Calculations on monoclinic ordered Hf0.25Ti0.75O2 (space group C2/m, #12) (+0.8% uniaxial strain along [001]) with GFN1-xTB (tight binding) yield a hole mass (harmonic mean over directions) of 0.816 m_e, an energy relative to the unstrained cell of 0.240 meV/atom and a uniaxial stress, positive in tension of 1.006 GPa.

Calculations on orthorhombic TeMoO6 (space group Cmmm, #65) with PBE (remark: doubtful) yield a hole mass (harmonic mean over directions) of 1.778 m_e.

Calculations on cubic KF (space group Fm-3m, #225) (at 8 GPa) with MS2 (remark: doubtful) yield a hole mass (harmonic mean over directions) of 2.387 m_e.

With AM05, we obtain for monoclinic NbLaBa2O6 (space group C2/m, #12) (+0.75% biaxial strain in the (010) plane) (remark: doubtful) a hole mass (harmonic mean over directions) of 1.761 m_e.

Calculations on rhombohedral MnZnS2 (space group R3m, #160) with r2SCAN (remark: not the ground state) yield a hole mass (harmonic mean over directions) of 0.479 m_e and a largest spin moment on one atom of 4.285 μB.

Calculations on rhombohedral Sb2SSeTe (space group R3m, #160) (-0.75% biaxial strain in the (0001) plane) with PBE+D3 (remark: doubtful) yield a hole mass (harmonic mean over directions) of 0.300 m_e.

With PBEsol, we obtain for rhombohedral Zn5MgO6 (space group R3, #146) (+2% biaxial strain in the (0001) plane, other dimensions held) a hole mass (harmonic mean over directions) of 0.536 m_e, an energy relative to the unstrained cell of 8.608 meV/atom and a mean in-plane stress, positive in tension of 5.907 GPa.

Calculations on InGa3Al2N6 (space group Pm) with LAK (remark: doubtful) yield a hole mass (harmonic mean over directions) of 0.639 m_e.

Calculations on SnO (space group Pmn21) (-3% biaxial strain in the (010) plane) with r2SCAN+rVV10 (remark: doubtful) yield a hole mass (harmonic mean over directions) of 0.906 m_e.

Calculations on orthorhombic Zr2PbBaO6 (space group Amm2, #38) (-3% biaxial strain in the (100) plane) with PBEsol (remark: doubtful) yield a hole mass (harmonic mean over directions) of 1.392 m_e.

Calculations on tetragonal TaK3O8 (space group I-42m, #121) (+0.75% biaxial strain in the (001) plane) with r2SCAN (remark: doubtful: two programs disagree under PBEsol) yield a hole mass (harmonic mean over directions) of 3.997 m_e.

Calculations on monoclinic AlGaIn2S5O (space group Cm, #8) (-1.2% uniaxial strain along [010]) with r2SCAN (remark: doubtful) yield a hole mass (harmonic mean over directions) of 1.193 m_e.

Calculations on trigonal SnAuTlF6 (space group P3m1, #156) with PBE (remark: doubtful) yield a hole mass (harmonic mean over directions) of 4.303 m_e.

With PBEsol, we obtain for SnGeSi2O8 (space group C2) (+1.6% uniaxial strain along [100], other dimensions held) a hole mass (harmonic mean over directions) of 3.411 m_e, an energy relative to the unstrained cell of 0.070 meV/atom and a uniaxial stress, positive in tension of 0.471 GPa.

Calculations on a two-dimensional (2D) nanosheet of ordered In0.5Ga0.5S (+1% uniaxial strain along a shortest lattice vector, other dimensions held) with PBEsol yield a hole mass (harmonic mean over directions) of 3.446 m_e.

Calculations on monoclinic Al3ScO6 (space group Cm, #8) with TPSS yield a hole mass (harmonic mean over directions) of 3.731 m_e.

Calculations on orthorhombic ordered Sn0.25Si0.75O2 (space group Pmmm, #47) (+2% biaxial strain in the (001) plane) with PBEsol yield a hole mass (harmonic mean over directions) of 1.362 m_e and a mean in-plane stress, positive in tension of 13.88 GPa.

Calculations on tetragonal KHF2 (space group I4/mcm, #140) (+0.75% uniaxial strain along [100]) with r2SCAN (remark: doubtful) yield a hole mass (harmonic mean over directions) of 4.723 m_e.

Calculations on Rb2PbGeO4 (space group C2) (on the lattice of Cs2PbGeO4) with mBJ (remark: doubtful) yield a hole mass (harmonic mean over directions) of 7.699 m_e.

Calculations on Cd4AlVO8 (space group P2/m) with LDA (remark: doubtful) yield a hole mass (harmonic mean over directions) of 0.697 m_e.

With r2SCAN, we obtain for orthorhombic Sn5Cd3O8 (space group Imm2, #44) a hole mass (harmonic mean over directions) of 0.477 m_e.

With PBE+D3(BJ), we obtain for Al8Te3Se3S2 (space group Pm) a hole mass (harmonic mean over directions) of 0.332 m_e.

With r2SCAN, we obtain for a sheet of ZrPI (remark: doubtful) a hole mass (harmonic mean over directions) of 0.388 m_e.

Calculations on monoclinic ordered Ta0.5Nb0.5VO5 (space group Pm, #6) (-1% uniaxial strain along [010]) with PBE yield a hole mass (harmonic mean over directions) of 2.800 m_e, an energy relative to the unstrained cell of 0.901 meV/atom and a uniaxial stress, positive in tension of -1.977 GPa.

Calculations on rhombohedral ordered Cd0.5Zn0.5SiO3 (space group R3, #146) with PBE (remark: doubtful) yield a hole mass (harmonic mean over directions) of 2.132 m_e.

With r2SCAN, we obtain for trigonal AlGa2YN4 (space group P3m1, #156) a hole mass (harmonic mean over directions) of 0.879 m_e.

Calculations on forsterite (Mg2SiO4) (space group Pnma, #62) (at 7.5 GPa) with r2SCAN yield a hole mass (harmonic mean over directions) of 2.049 m_e.

With mBJ, we obtain for trigonal ordered MgS0.5Se0.5 (space group P3m1, #156) (remark: doubtful) a hole mass (harmonic mean over directions) of 0.867 m_e.

Calculations on trigonal Ge2BiGaS5 (space group P3m1, #156) (at 1.5 GPa) with rev-vdW-DF2 (remark: doubtful: the gap is so narrow that the bands may be inverted) yield a hole mass (harmonic mean over directions) of 0.407 m_e.

With PBEsol, we obtain for orthorhombic Ga2AsCl (space group Pmn21, #31) a hole mass (harmonic mean over directions) of 0.618 m_e, a shear modulus (Hill average) of 10.26 GPa, a Young's modulus (Hill average) of 27.32 GPa, a Poisson's ratio (Hill average) of 0.331 and a longitudinal speed of sound in a polycrystal of 3.192 km/s.

Calculations on trigonal Al3As2Sb (space group P3m1, #156) (+1% biaxial strain in the (0001) plane, other dimensions held) with PBEsol yield a hole mass (harmonic mean over directions) of 0.262 m_e, an energy relative to the unstrained cell of 2.305 meV/atom and a mean in-plane stress, positive in tension of 1.500 GPa.

With r2SCAN, we obtain for tetragonal K2SiBrI5 (space group I4mm, #107) (remark: doubtful) a hole mass (harmonic mean over directions) of 0.811 m_e.